Task: estimate the r²SCAN+rVV10 result for C8H28F6N2O4V2 (space group P-1) (under 0.5 GPa pressure).
Answer: net magnetization 0.0 μ_B/atom

Task: estimate the r2SCAN result for V2MnSn5Si (space group C2) (+2.4% biaxial strain in the (001) plane).
Answer: net magnetization 0.7 μ_B/atom

Q: What does LDA give for UNiSb2 (space group P4/nmm) (remark: not the ground state)?
A: The net magnetization is 0.4 μ_B/atom.

Task: estimate the r2SCAN result for Rh3Ni7 (space group C2/m) (+2% biaxial strain in the (100) plane).
Answer: net magnetization 0.9 μ_B/atom

Task: estimate the r2SCAN result for LiY2RuO6 (space group C2/m) (at 5 GPa).
Answer: net magnetization 0.3 μ_B/atom

Q: What does PBEsol+U give for MnScCl5 (space group C2/c) (AFM ↑↑↓↓)?
A: The net magnetization is 0.0 μ_B/atom.

Task: estimate the HSE06 result for CoIrFe4Si2 (space group P-4m2).
Answer: net magnetization 1.5 μ_B/atom

Task: estimate the MS-B86bl result for CuCo5Pt2 (space group Cmmm).
Answer: net magnetization 1.2 μ_B/atom